{"formula": "HfMo2Se8", "sg": "No. 164", "xc": "OFR2", "remark": "doubtful: it includes the strain energy of another functional's geometry", "enthalpy of formation [eV/atom]": -0.3}
{"formula": "Rb2BaIrO4", "sg": "No. 115", "xc": "r²SCAN", "enthalpy of formation [eV/atom]": -1.7}
{"formula": "Ti2Sb", "sg": "No. 62", "xc": "PET-OMat-S (machine-learned potential)", "enthalpy of formation [eV/atom]": -0.5}
{"formula": "carbon diselenide", "sg": "No. 136", "xc": "mBEEF", "remark": "doubtful: it includes the strain energy of another functional's geometry", "enthalpy of formation [eV/atom]": 0.7}